First-principles data

| formula | case | theory | remark | initial-state Zn 1s core-level shift (CLS) from the mean Zn binding energy in the defect-free film [eV] | initial-state Zn 1s core-level binding energy shift relative to the same atom in the defect-free structure [eV] |
|---|---|---|---|---|---|
| low-density amorphous structure of InGaZnO4 at 5.24 grams per cubic centimetre | Zn atom (bonded to 5 O; 2.62 Å from the defect) at interstitial H (charge -1; as a hydroxyl; nearest metals Zn at 2.6 Å, In at 2.7 Å, In at 2.7 Å, Ga at 3.0 Å and Ga at 3.3 Å) | r2SCAN | not checked against measurements; a learned potential made the glass; metals trap two of the electrons, and in HSE06 such forms are almost never as stable as charge +1; includes a lasting rearrangement of the glass; without the cell's charged background, about 0.2 eV higher per unit of positive charge; with the core hole its sign may differ | 0.35 | 0.38 |